Computed values

- 4H-tin disulfide: r2SCAN0 theoretical minimum vertical band gap 3.313 eV; vs experimental value: SnS2 (CdI2 type, P-3m1): smallest direct gap = 2.88 eV (single crystal, forbidden direct transitions, optical absorption)
- CdHg5Se2Te4 [C2]: optB88-vdW (remark: doubtful: it includes the strain energy of another functional's geometry) formation energy -0.14 eV/atom
- CsKPbF6 [P3m1]: HISS (remark: doubtful: the cell and its end members may not have kept one structure) enthalpy of mixing ΔH_mix from the P-3m1 end members Cs2PbF6 and K2PbF6 12.29 meV/atom
- Rb2MgSiS4 [I-42m]: DFT-r2SCAN volume 25.5 Å³ per atom
- Ti2PdCu [P4/mmm], constrained to the Sc2PdCu lattice: r2SCAN+rVV10 density of states N(E) averaged over approximately EF ± 0.2 eV 1.038 states/eV per atom, mean carrier speed at the Fermi energy 2.970 10⁵ m/s, spin polarization near EF 25.39 %, maximum local spin moment 0.757 μ_B
- NbPdAl [P6_3/mmc]: DFT-r2SCAN volume 15.7 Å³ per atom
- BaNiAs2 [Cmcm]: DFT-PBEsol volume 20.8 Å³ per atom
- Ti2N2O [I4/mmm]: PET-OMAD-S (machine-learned potential) modulus of rigidity (Hill average) 41.78 GPa, E_Hill 116.1 GPa, elastic stiffness constant C11 232.6 GPa, elastic stiffness constant C12 162.1 GPa, elastic stiffness constant C13 136.1 GPa, elastic stiffness constant C33 235.6 GPa
- BaSrAgBi [F-43m], +3% biaxial strain in the (111) plane: PET-OMAD-S (machine-learned potential) softest optical mode frequency at q = 0 (negative if unstable) 38.29 cm⁻¹
- Pd5Hg [Cmmm]: DFT-PBEsol elastic-constant Debye temperature TD 265.2 K
- AlGaSe5 [I-4]: rSCAN (remark: doubtful) hole eff. mass (directional harmonic avg.) 0.722 mₑ
- MgCuAl4 [C2/m], constrained to the MgAgAl4 lattice: DFT-r2SCAN (remark: without LO-TO splitting) ω_max(Γ) 319 cm⁻¹